DFT results

At the GLLB-SC level, SnSi4C5 (space group P3m1) shows a CBM effective mass of 0.35 mₑ.
According to PBE, face-centered cubic Ru has a density of states within about 0.4 eV of the Fermi energy of 1.115 states/eV per atom.
At the r²SCAN level, Cu1 Sb1 Sr1 (space group P6$_{3}$/mmc) (+2% [0001] uniaxial strain) shows a strain energy of 2.034 meV/atom and a uniaxial stress σ (positive in tension) of 1.242 GPa.
At the PET-OMAD-S (machine-learned potential) level, PbSc2B2O7 (space group R32) (+2% uniaxial strain along [0001]) shows a cell volume per atom of 16.7 Å³ per atom.
At the PBE level, Nb1 O5 Ta1 (space group Pmm2) (biaxially strained by +1% in the (001) plane) shows a CBM effective mass of 0.57 mₑ.
According to PBEsol, C2 N3 Ti5 (space group C2/m) has a cell volume per atom of 9.5 Å³ per atom.
According to LAK, Lu1 O3 Y1 (space group P3m1) (biaxially strained by +1.5% in the (0001) plane) (remark: doubtful) has a CBM effective mass of 0.87 mₑ.
According to GW (G0W0@PBE), B2 N1 P1 (space group P3m1) (biaxially strained by +1% in the (11-20) plane) has a calculated E$_{gap}$ of 1.21 eV.